We ran transition-state theory on optB88-vdW//r2SCAN+rVV10 on the reaction C6H6N* + H* → aniline at a full inhibitor layer of aniline (bound by aniline + OH* → C6H6N* + H2O; 3.6 per nm²) on wurtzite CoO(0001) with 5.7 bridging OH per nm² (a model of cobalt's native oxide) (1.40 nm² cell) (remark: r2SCAN+rVV10 missed its lab check on layers' densities and losses; a lower path may exist; this method nearly closes the oxide's gap) and found that its forward activation energy from the Arrhenius equation at 250 °C is 0.69 eV, its log10(kf/s⁻¹) at 250 °C is 6.0 and its log10(k_rev/s⁻¹) at 250 °C is 10.2.
When the reaction PC4H11O3* + PC4H10O3* → P2C8H19O5* + H2O* at a full inhibitor layer of butylphosphonic acid (bound by BuPO3H2 → PC4H10O3* + ½ H2; 5.7 per nm²) on Ru (0001), bare (surface cell area 1.57 nm²) is calculated with transition-state theory on r2SCAN+rVV10 (remark: this method missed its lab check on layers' densities and losses; a lower path may exist; other bonds change too), the forward activation energy from the Arrhenius equation at 250 °C is 1.63 eV, the base-10 logarithm of the forward frequency factor in s⁻¹ at 250 °C is 13.4, the log10(kf/s⁻¹) at 250 °C is -2.3 and the log10 of the forward rate per site in s⁻¹ at 250 °C, ignoring the reverse reaction is -2.3.
We ran transition-state theory on optB88-vdW//r2SCAN+rVV10 on the reaction C4H9S* → C4H8 + SH* at a full inhibitor layer of butanethiol (bound by BuSH → C4H9S* + H*; 0.7 per nm²) on dried amorphous SiO2, with strained, exposed Si and 1.4 free OH per nm² (1.45 nm² cell) (remark: r2SCAN+rVV10 missed its lab check on layers' densities and losses; one patch of a glass that a learned potential made; the slab has a lower form) and found that its forward activation energy from the Arrhenius equation at 250 °C is 2.20 eV, its log10(kf/s⁻¹) at 250 °C is -6.8, its log10(k_rev/s⁻¹) at 250 °C is -2.3 and its log10[k_des(product) (s⁻¹)] at 250 °C is 11.6.
When the reaction C4H12NOSi* + H* → C4H13NOSi at a full inhibitor layer of bis(dimethylamino)dimethylsilane (bound by SiMe2(NMe2)2 + H* → SiC4H12N* + C2H7N; 1.8 per nm²) on amorphous Al2O3 with 7.2 OH per nm² (1.11 nm² cell) is calculated with transition-state theory on HSE06-D3(BJ)//r2SCAN+rVV10 (remark: r2SCAN+rVV10 missed its lab check on layers' densities and losses; one patch of a glass that a learned potential made; the slab has a lower form), the forward activation energy from the Arrhenius equation at 250 °C is 0.37 eV, the log10(kf/s⁻¹) at 250 °C is 9.4, the log10(k_rev/s⁻¹) at 250 °C is 12.7, the Arrhenius activation energy for desorption of the gaseous product at 250 °C is 1.36 eV and the log10[k_des(product) (s⁻¹)] at 250 °C is 5.8.
We ran transition-state theory on rev-vdW-DF2//r2SCAN+rVV10 on the reaction C2H3O2* → CH3* + CO2 at a full inhibitor layer of acetic acid (bound by AcOH → C2H3O2* + ½ H2; 7.4 per nm²) on W (110), bare (surface cell area 1.48 nm²) (remark: r2SCAN+rVV10 missed its lab check on layers' densities and losses; a higher saddle may lie on the way; with estimated vibrations) and found that its forward activation energy from the Arrhenius equation at 250 °C is 3.18 eV, its log10(kf/s⁻¹) at 250 °C is -17.3 and its log10(k_rev/s⁻¹) at 250 °C is 10.5.
We ran transition-state theory on optB88-vdW//r2SCAN+rVV10 on the reaction AcOH* → AcOH at a full inhibitor layer of acetic acid (bound by AcOH + OH* → C2H3O2* + H2O; 3.9 per nm²) on amorphous Ta2O5 with 4.7 OH per nm² (1.27 nm² cell) (remark: r2SCAN+rVV10 missed its lab check on layers' densities and losses; an unconfirmed saddle; one patch of a glass that a learned potential made; the saddle may be that of another motion; the slab has a lower form; with estimated vibrations) and found that its forward activation energy from the Arrhenius equation at 250 °C is 0.96 eV, its log10(kf/s⁻¹) at 250 °C is 4.3 and its log10(k_rev/s⁻¹) at 250 °C is 5.8.
We ran transition-state theory on r2SCAN+rVV10 on the reaction C2F3O2* + H* → CHF3 + CO2* at a full inhibitor layer of CF3COOH (bound by CF3COOH + NH2* → C2O2F3* + NH3; 3.4 per nm²) on amorphous Si3N4 with 4.3×10¹⁴ cm⁻² NH2 and 4.3×10¹⁴ cm⁻² NH (surface cell area 1.16 nm²) (remark: this method missed its lab check on layers' densities and losses; its edge-sharing tetrahedra may be unusually reactive; one patch of a glass that a learned potential made; the slab has a lower form) and found that its forward activation energy from the Arrhenius equation at 250 °C is 2.88 eV, its base-10 logarithm of the forward frequency factor in s⁻¹ at 250 °C is 13.7, its log10(kf/s⁻¹) at 250 °C is -14.0, its log10(k_rev/s⁻¹) at 250 °C is -17.8, its Arrhenius activation energy for desorption of the gaseous product at 250 °C is 0.38 eV and its log10 of the frequency factor for desorption of the gaseous product in s⁻¹ at 250 °C is 15.4.
We ran transition-state theory on rev-vdW-DF2//r2SCAN+rVV10 on the reaction C4H12NOSi* + H* → C4H13NOSi at a full inhibitor layer of bis(dimethylamino)dimethylsilane (bound by SiMe2(NMe2)2 + H* → SiC4H12N* + C2H7N; 2.3 per nm²) on m-ZrO2(-111) hydroxylated with 4.5 bridging OH nm⁻² (surface cell area 1.33 nm²) (remark: r2SCAN+rVV10 missed its lab check on layers' densities and losses) and found that its forward activation energy from the Arrhenius equation at 250 °C is 0.57 eV, its log10(kf/s⁻¹) at 250 °C is 7.3, its log10(k_rev/s⁻¹) at 250 °C is 13.0, its Arrhenius activation energy for desorption of the gaseous product at 250 °C is 1.42 eV and its log10[k_des(product) (s⁻¹)] at 250 °C is 6.6.